We ran r²SCAN on hexagonal Mg3PdGa3Si2 (space group P-62m, No. 189) and found that its plasma frequency is 4.52 eV, its rms Fermi velocity is 8.87 ×10⁵ m/s, its resistivity times mean free path is 22.4 ×10⁻¹⁶ Ω m², its lowest plasma frequency is 4.11 eV, its highest plasma frequency is 5.25 eV and its resistivity times mean free path along best axis is 18.1 ×10⁻¹⁶ Ω m².
We ran r²SCAN on tetragonal MnFePd4Ga2 (space group P4/mmm, No. 123) and found that its electrons per atom (filled shells, Ga 4s) is 1.2, its band centre from the Fermi level (filled shells, Ga 4s) is -7.33 eV, its electrons per atom (filled shells, Ga 4p) is 2.5 and its band centre from the Fermi level (filled shells, Ga 4p) is -3.76 eV.
When tetragonal Sc3FePd2 (space group P4/mmm, No. 123) is calculated with r²SCAN, the interband ε2 (3 eV) is 7.6 and the interband ε2 (5 eV) is 11.
We ran r²SCAN on tetragonal HfNbSn (space group I4mm, No. 107) and found that its volume is 20.4 Å³ per atom.
We ran r2SCAN+rVV10 on orthorhombic ordered Rb0.2K0.8At (space group Immm, No. 71) and found that its electrons per atom (filled shells, Rb 4p) is 6.0, its band centre from the valence band top (filled shells, Rb 4p) is -9.80 eV, its electrons per atom (filled shells, K 3p) is 6.0, its band centre from the valence band top (filled shells, K 3p) is -12.67 eV, its electrons per atom (filled shells, At 6p) is 5.7 and its band centre from the valence band top (filled shells, At 6p) is -0.61 eV.
We ran r²SCAN on HfZrCoIr (space group F-43m) and found that its sizes of spin moments (with spin-orbit coupling, Co) is 1.70 μB, its sizes of spin moments (with spin-orbit coupling, Ir) is 0.27 μB and its net spin moment (with spin-orbit coupling) is 1.76 μB per formula unit.
When MnHfSe3 (space group Ama2) is calculated with r2SCAN+rVV10 shifted to the HSE06 gap, the refractive index at long wavelengths is 2.92, the electronic permittivity is 8.52, the refractive index at 589 nm is 3.51, the birefringence at long wavelengths is 0.278, the birefringence at 589 nm is 0.473 and the onset of direct absorption at 1 per μm is 1.99 eV.
When triclinic C22H18Cu4I4N4S2 (space group P-1, No. 2) is calculated with r2SCAN+rVV10, the energy of formation is -0.02 eV per atom.
We ran r²SCAN on tetragonal Ni4RuAl5 (space group P4/mmm, No. 123) and found that its electrons per atom (filled shells, Ni 3d) is 9.0, its band centre from the Fermi level (filled shells, Ni 3d) is -2.33 eV, its electrons per atom (filled shells, Ru 4d) is 7.7, its band centre from the Fermi level (filled shells, Ru 4d) is -2.45 eV, its electrons per atom (filled shells, Al 3p) is 2.3 and its band centre from the Fermi level (filled shells, Al 3p) is -4.41 eV.
We ran r2SCAN+rVV10 on monoclinic BiIn2SbTe4 (space group P2/m, No. 10) and found that its energy of formation is -0.24 eV per atom.
When Ca9Mn2N8 (space group Cm) is calculated with r²SCAN, the elastic constant (C46) is 2.2 GPa.
When tetragonal ordered TiIn0.8Al0.2 (space group P4/mmm, No. 123) is calculated with r²SCAN, the resistivity times mean free path along worst axis is 84.9 ×10⁻¹⁶ Ω m².
We ran r²SCAN on Zr2FeCu (space group P4/mmm) and found that its permittivity at 633 nm (ε1) is 0.65 and its permittivity at 633 nm (ε2) is 15.
We ran r²SCAN on trigonal ZrCo3Ga2 (space group P-3m1, No. 164) and found that its states at the Fermi level is 0.28 per eV per atom.
When orthorhombic NaLiGe4O9 (space group Pca21, No. 29) is calculated with r2SCAN shifted to the HSE06 gap, the refractive index at 589 nm (along a) is 1.74, the refractive index at 589 nm (along b) is 1.75 and the refractive index at 589 nm (along c) is 1.75.
We ran r2SCAN+rVV10 on Ba2AuHfSe5 (space group Cmc21) and found that its energy of formation is -1.56 eV per atom.